With DFT (r2SCAN), we obtain for monoclinic ClErO₄W [C2/m, #12] a main component Vzz of the EFG tensor at W of 18.1 ×10²¹ V/m², a quadrupole asymmetry parameter for tungsten of 0.22, a main component Vzz of the EFG tensor at Cl of 4.05 ×10²¹ V/m², a quadrupole asymmetry parameter for chlorine of 0.44, a magnitude of the Cl quadrupole coupling constant of 8.01 MHz and a highest zero-field quadrupole resonance frequency of the Cl nuclei of 4.13 MHz.
With DFT (r2SCAN), we obtain for Ag2MgSiS4 [I-4] a bandgap pressure coefficient αP of 53.1 meV/GPa, a computed bandgap volume deformation potential αV of -3.35 eV, a computed volume deformation potential of the minimum direct band gap of -3.00 eV and a K of 63.0 GPa.